[DFT (r2SCAN)] CuAl in C2/m, Cu vacancy, cell with β = 125° (remark: not checked against measurements): pressure derivative of the migration enthalpy, ∂Hm/∂p, for hops along b = 2.6 Å3, harmonic transition state theory (hTST) attempt frequency for jumps along b = 22 THz, unstable-mode frequency (magnitude) at the saddle point for diffusion along the b axis = 3.3 THz